## TiTaC2(10-10) (space group R-3m), slab thickness = 4.5 Å
GGA-PBEsol results
E_vac − EF: 4.35 eV

## tin monoxide, substitutional indium impurity at the tin site in a sheet, with 25% indium
GGA-PBE results
E_vac − EF: 4.51 eV

## Mo (space group Im-3m), (111) surface, 3.6 Å film
GGA-PBEsol results
E_vac − EF: 4.18 eV
experiment: work function = 4.55 eV (bcc, single crystal, (111) face)

## NaHg2(10-10) (space group P6/mmm), slab thickness = 13.4 Å
GGA-PBE results
E_vac − EF: 3.79 eV